Simulation summary

intermetallic MgW₄Ir₅(110) (P4/mmm), 7.9 Å film / r²SCAN+D3(BJ) / theoretical energy band gap 0.00 eV
RbNiBr₃ (rubidium nickel bromide) (P6₃/mmc), (101̄0) face, 18.8 Å film / HSE06 (remark: not the ground state) / theoretical energy band gap 3.36 eV
intermetallic ScZrRuIn(110) (P4mm), 11.4 Å film / r²SCAN+SOC / E_vac − EF 4.15 eV
LiAgPb₂Te₂F₂ (P4̄m2) / vdW-DF-cx (remark: doubtful: it includes the strain energy of another functional's geometry) / energy of mixing ΔE_mix (reference states: AgPbTeF and LiPbTeF, both in space group P4/nmm) -0.501 meV atom⁻¹
YHf₅N₆ (yttrium hafnium nitride) (C2/m) / HSE06 (remark: doubtful: it includes the strain energy of another functional's geometry) / enthalpy of formation -1.78 eV per atom
Ag2ZnF5 (Cmcm), (110) surface, 8.0 Å film / PBEsol / E_vac − EF 6.62 eV
Sn₃P₄ (tin phosphide) (R3̄m), (112̄0) face, 6.1 Å film / AM05 / N(E) within ~0.2 eV of EF 0.425 states/eV per atom
intermetallic MgZr₆Bi₂(101̄0) (P6̄2m), 13.5 Å film / r²SCAN+SOC / N(E) within ~0.2 eV of EF 0.939 states/eV per atom
TaIrAl (P-62m) / OFR2 / theoretical energy band gap 0.00 eV
ordered ZnS₀.₄Se₀.₂Te₀.₄ (Cm) / PBEsol / ΘD (elastic) 273.2 K
CsRbHg₃Sn₂S₈ (P1) / r²SCAN / average distance d_avg from Rb to the 9 nearest atoms 3.755 Å
intermetallic YAgIn₅ (P4/mmm) / r²SCAN / N(E) within ~0.4 eV of EF 0.396 states/eV per atom
intermetallic Ti₃VCo₄(110) (P4/mmm), 6.2 Å film / SevenNet-0 (machine-learned potential) / surface energy 1.42 J m-2
intermetallic V₂RuIrRh₈ (C2/m) / MACE-MPA-0 (machine-learned potential) / enthalpy of formation -0.25 eV per atom
ordered In₀.₂₅Al₀.₂₅Ga₀.₅P₀.₇₅As₀.₂₅ (Pm) / HSE06 / V/N 22.2 Å³ per atom
intermetallic AuAg₅(110) (P4/mmm), 4.1 Å film / r²SCAN+SOC / N(E) within ~0.2 eV of EF 0.262 states/eV per atom
intermetallic ScTiCo₄Ga₆ (Amm2) / r²SCAN / bulk modulus K 130 GPa
Sc2Mn2CSi2 (I4/mmm), (100) surface, 7.5 Å film / r²SCAN / mean nearest-neighbour (NN) spacing 2.193 Å / geometric slab thickness excluding atomic radii 6.302 Å / shortest interatomic distance 1.899 Å
intermetallic Ti₅Pd (P4/mmm) / MS1 (remark: doubtful: it includes the strain energy of another functional's geometry) / enthalpy of formation -0.22 eV per atom
ordered LaTe₀.₅Se₀.₂₅S₀.₂₅ (P2/m) / HSEsol / theoretical energy band gap 0.00 eV
Rb₃HCl₂ (P3̄m1) / PET-OMAD-S (machine-learned potential) / bulk modulus K 14 GPa
La3NiInSbS6 (P1), middle pair / r²SCAN+rVV10 (remark: not the ground state; doubtful: the reference from which the result counts may be unsound) / pair binding energy (negative = bound) -2.551 eV
BaCoTe2O8 (C2/m), (100) surface, 8.4 Å film / HLE16 / maximum site-projected spin moment 1.958 μ_B
intermetallic AgCu₂Al₄ (R3̄m) / PET-OMAD-S (machine-learned potential) / lowest zone-center optical phonon frequency (negative if imaginary) 53.95 cm⁻¹